First-principles data

CrSr2BaF8 (110) surface (space group P-1, triclinic), 3.5 Å thick film; HISS (remark: doubtful: it includes the strain energy of another functional's geometry); surface energy 0.33 J/m²
GaPt2Ti (space group Pmmn, orthorhombic), neutral antisite gallium on the titanium sublattice (Ga_Ti), 32-atom supercell, referenced to the pure elements; DFT-HSE06 (remark: doubtful: it includes the strain energy of another functional's geometry); formation energy 1.58 eV
Ga8Al4As2BiSb9 (space group P3m1, trigonal), middle one of the dopant pairs; DFT-PBEsol; interaction energy of the pair (negative for attraction) -0.086 eV
ecandrewsite (TiZnO3), titanium-site rhodium (Rh_Ti), 1 in every 8 substituted; DFT-r2SCAN; net spin moment of the cell 1 μB; largest spin moment on one atom 0.631 μB
NiAgO2 (001) surface (space group C2/c, monoclinic), 9.9 Å thick film; DFT (LDA); work function 5.10 eV
ZnLi2GeO4 (space group Pmn21, orthorhombic); DFT-PBEsol; lowest optical phonon at the zone centre (negative if imaginary) 92.02 cm⁻¹
KHSeO3 (110) surface (space group P-1, triclinic), 10.0 Å thick film; DFT-PBEsol; surface energy 0.21 J/m²
Zn5S2Te3 (space group I-4m2, tetragonal), zinc-site mercury (Hg_Zn) (next to 4 S), 1 in every 15 substituted; SevenNet-l3i5 (machine-learned potential); substitution energy 1.11 eV
Pt2CoFe (100) surface (space group I4/mmm, tetragonal), 9.4 Å thick film; BEEF-vdW; net magnetic moment 1.43 μB per atom
RhSr2BaO5 (100) surface (space group Immm, orthorhombic), 3.8 Å thick film; DFT-r2SCAN; ionization potential 2.66 eV
Sr2Ca2Au (space group C2/m), neutral Ca vacancy (site 2 of 2), 30-atom cell; DFT-HSE06 (remark: doubtful: a label or description may not fit the structure that was computed); density of states within about 0.4 eV of the Fermi level 0.785 states/eV per atom
CuPd2Ca2 (space group Immm, orthorhombic), neutral missing calcium atom (v_Ca), 30-atom supercell, referenced to the pure elements; DFT-r2SCAN; formation energy 2.51 eV